compound & system & theory & remark & result \\
\hline
Fd-3m C(100) on Fd-3m ZnCr2O4(100) & - & r2SCAN+rVV10 & - & shortest interatomic distance across the interface 1.34 angstrom \\
PaIr₃(100) [Pm3̄m] on top of Mg₂NF(001) [I4₁/amd] & - & r2SCAN+rVV10 & - & shortest interatomic distance across the interface 2.15 angstrom; dipole potential step across the interface 1.76 eV \\
1L-MoTe₂/ZrSiS interface & - & r2SCAN+rVV10 & - & unrelaxed work of adhesion 0.308 J m-2; interlayer spacing at the contact 3.505 angstrom; work function Φ of the contact 4.817 eV; E_vac(with sheet) − E_vac(without sheet) -0.041 eV \\
Sc₃Mo/amorphous ZrO₂ & - & r2SCAN & a learned potential made the glass & work function of the separated electrode 3.171 eV; unrelaxed W_sep 4.466 J m-2 \\
P substituting for Ge or Si at the interface of Ge grown on Si₀.₂₅Ge₀.₇₅(001) & 2D concentration of 1.59×10¹⁴ atoms per cm² & r2SCAN & the alloy is an ordered stand-in & dopant energy at the interface relative to that in bulk Si₀.₂₅Ge₀.₇₅ -0.01 eV; impurity energy at the interface relative to the Ge interior -0.09 eV; partition energy ΔE (in Ge − in Si₀.₂₅Ge₀.₇₅) 0.08 eV \\
In₀.₅Ga₀.₅As₀.₁₈₇₅P₀.₈₁₂₅/Al₀.₁₈₇₅Ga₀.₈₁₂₅As₀.₈₇₅P₀.₁₂₅, coherently strained to (001)-oriented GaAs & - & HSE06 with spin–orbit coupling & - & conduction band offset E_c(Al₀.₁₈₇₅Ga₀.₈₁₂₅As₀.₈₇₅P₀.₁₂₅) − E_c(In₀.₅Ga₀.₅As₀.₁₈₇₅P₀.₈₁₂₅) 0.127 eV; valence band offset E_v(In₀.₅Ga₀.₅As₀.₁₈₇₅P₀.₈₁₂₅) − E_v(Al₀.₁₈₇₅Ga₀.₈₁₂₅As₀.₈₇₅P₀.₁₂₅) -0.186 eV; calculated band gap of In₀.₅Ga₀.₅As₀.₁₈₇₅P₀.₈₁₂₅ 1.694 eV; calculated band gap of Al₀.₁₈₇₅Ga₀.₈₁₂₅As₀.₈₇₅P₀.₁₂₅ 1.635 eV \\
Cl as an interstitial at the interface of Si0.5Ge0.5 on Si(001) & 1.69×10¹⁴ per cm² & HSE06 & the alloy is an ordered stand-in & energy difference, interstitial in the Si interior minus principal interface site 0.09 eV; interfacial interstitial energy relative to the main interface site 0.00 eV; ΔE (interstitial in Si₀.₅Ge₀.₅ interior minus main interface site) 0.02 eV \\
F-43m InP(110) on F-43m AlAs(110) & - & r2SCAN+rVV10 with dielectric-dependent hybrid r2SCAN band edges & - & valence band offset E_v(InP) − E_v(AlAs) 0.27 eV \\
MgO(100) [Fm3̄m] on top of Cu(111) [Fm3̄m] & - & r2SCAN+rVV10 & this method missed its lab check & out-of-plane ε_∞ of the film 3.02 \\
β-Ga₂O₃(100) covered by PtSn & - & r2SCAN with HSE06 band edges & this method failed its lab check & n-SBH 0.42 eV; p-SBH 3.77 eV \\
ReTa on amorphous Al2O3 & - & r2SCAN & a learned potential made the glass; this method failed a lab check: effective work function on HfO₂ & WF_eff 3.746 eV \\
Ge/Si(001) heterojunction with Tl on an interfacial Ge or Si site & 2D concentration of 0.84×10¹⁴ atoms per cm² & r2SCAN & - & impurity energy at the interface relative to the Si interior -0.36 eV; impurity energy at the interface relative to the Ge interior 0.10 eV \\